We ran r²SCAN on La₂GaGe₂(20-1) (space group No. 12) and found that its γ_surf is 0.75 J/m^2. When tin(IV) sulfide (space group No. 227) is calculated with r²SCAN, the rigidity modulus is 30 GPa and the elastic modulus is 73 GPa. We ran r2SCAN+rVV10 on GeSb₂(01-12) (space group No. 164) and found that its workfunction is 4.46 eV. We ran r²SCAN on Sb2O3 (space group Iba2) (no spin) and found that its density ρ is 5.56 g/cc and its cohesive energy of the solid is 4.11 eV atom⁻¹. Experiment gives Sb2O3 (phase not stated) a cohesive energy of 4.14 eV per atom (heats of formation). Experiment gives Sb2O3 (valentinite, Pccn) a density of 5.829 g/cm³ (298 K, X-ray cell volume). We ran r²SCAN on LiHf₃N₄ (space group No. 139) and found that its smallest eigenvalue of the plasma frequency tensor is 4.13 eV, its intermediate principal plasma energy normalized to the largest is 1, its solar absorption efficiency of a flat surface is 49 %, its T_vis (daylight, 10 nm thick film) is 89 %, its localised surface plasmon Q factor (−ε1/ε2) for 633 nm light is 0.00 and its R at 633 nm is 21 %. We ran r²SCAN on TcIrSi3 (space group Pna21) and found that its formation energy from the elements is -0.61 eV atom⁻¹. When NiPt3O6 (space group Cmmm) is calculated with r2SCAN+U, the rigidity modulus is 75 GPa and the elastic modulus is 202 GPa. We ran r2SCAN+U on Nb₃V₅O₂₀ (space group No. 75) and found that its B0 is 41 GPa.